formula & symmetry & theory & result \\
\hline
Cs$_6$H$_3$IBr$_2$ & C2/m & r²SCAN+rVV10 & electrons per atom (filled shells, Cs 5p) 6.0; band centre from the valence band top (filled shells, Cs 5p) -8.01 eV; electrons per atom (filled shells, H 1s) 1.6; band centre from the valence band top (filled shells, H 1s) -0.10 eV; electrons per atom (filled shells, I 5p) 5.7; band centre from the valence band top (filled shells, I 5p) -1.52 eV \\
IrV$_2$Ta & P4$_2$/mmc & DFT (r2SCAN) & resistivity times mean free path along worst axis 15.2 ×10⁻¹⁶ Ω m² \\
Sc3Fe7B2 & R-3m & DFT (r2SCAN) & mean Bader basin volume (Sc) 10.9 Å³; mean Bader basin volume (Fe) 14.3 Å³; mean Bader basin volume (B) 9.8 Å³ \\
Ga$_3$In$_4$ZnSr$_2$ & P$\bar{4}$m2 & DFT (r2SCAN) & absorption of a small sphere in water (400 to 700 nm) 11 μm²/μm³; absorption of a small sphere in water (700 to 1350 nm) 4.9 μm²/μm³ \\